Li6AgPb8Cl24 (C2, monoclinic) by HSEsol -> theoretical band-gap energy (incl. SOC) 1.37 eV, crystal density 4.15 g/cm^3, decomposition energy (negative if stable) 64 meV atom⁻¹
Nb2B (I4/mcm), (312) surface by DFT (r2SCAN) -> surface energy 2.91 J/m²
V2Tc (P-3m1, trigonal) by DFT (r2SCAN) -> formation energy per atom -0.37 eV per atom
Nb3OsO (Im-3, cubic) by DFT (r2SCAN) -> mean atomic volume 14.8 Å³ per atom
KW3Te3 (R-3), (3-1-21) surface by r²SCAN+rVV10 -> surface energy 0.65 J/m²
Gd5Rh11 (P3m1, trigonal) by DFT (r2SCAN) -> shear modulus 50 GPa, modulus of elasticity 136 GPa
TiVAl2 (I4/mmm, tetragonal) by DFT (r2SCAN) -> crystal density 4.15 g/cm^3, decomposition energy (negative if stable) 23 meV atom⁻¹, cohesive energy 4.51 eV per atom, D(EF) 0.45 per eV per atom
Gd2MgZrO6 (Ibca, orthorhombic) by hybrid DFT (HSE06) -> mean atomic volume 13.8 Å³ per atom
Y3CuO6 (P-1, triclinic) by r²SCAN+U -> shear modulus 68 GPa, modulus of elasticity 178 GPa
TiVC2 (P4/nmm) by DFT (r2SCAN) -> crystal density 5.37 g/cm^3, decomposition energy (negative if stable) 51 meV atom⁻¹, cohesive energy 6.89 eV per atom, D(EF) 0.43 per eV per atom
Ca23ThHfW7O48 (P-1, triclinic) by r²SCANh -> net magnetization 0.00 μB per atom
L12 Ni3Pt(2 2 1) (Pm-3m, cubic) by DFT (r2SCAN) -> surface energy 2.12 J/m²